{"compound": "free-standing defect-free H-phase MoS₂ monolayer with one Ni adatom, at 6% biaxial tensile strain", "method": "HSE06+rVV10 on r²SCAN+rVV10 geometries", "remark": "the same calculation in r2SCAN+rVV10 missed its lab check", "maximum binding energy over all sites, relative to the free atom (positive = bound) [eV]": 2.59, "ETS − E_free atom for penetration through the sheet [eV]": -1.35}
{"compound": "CHC(CF₂)O on Cu(111)", "method": "rev-vdW-DF2", "d(C_ads–Cu_surf), shortest [Å]": 2.00, "d(O_ads–Cu_surf), shortest [Å]": 2.02, "C–H bond distance in the adsorbate [Å]": 1.10, "d_max(C-C) within the adsorbate [Å]": 1.43, "C–O bond distance in the adsorbate [Å]": 1.35, "C–F bond distance in the adsorbate [Å]": 1.32}